First-principles data

C₈H₉N₃O₂ in P1̄, triclinic
functional: r²SCAN+rVV10 shifted to the HSE06 gap
onset of direct absorption at 1 per μm: 4.40 eV
theoretical onset above band gap: 0.12 eV
onset of direct absorption at 10 per μm: 4.43 eV
direct absorption at 589 nm: 0.00 per μm
efficiency of an ideal solar cell 0.5 μm thick by direct absorption: 0.0 %

LiTl₃Sb₂S₆ in C2/m, monoclinic
functional: r2SCAN
energy of formation: -0.47 eV/atom

Nb2PtSe2S4 in C2/m
functional: r²SCAN+rVV10
shear modulus: 25.3 GPa
Young's modulus: 64.6 GPa
Poisson ratio: 0.27
density: 6.07 g/cm³
hydrostatic bulk modulus: 36.1 GPa
universal anisotropy index: 4.6

Rb₂SrBr₄ (rubidium strontium bromide) in Pbam, orthorhombic
functional: r²SCAN+rVV10
energy of formation: -2.18 eV/atom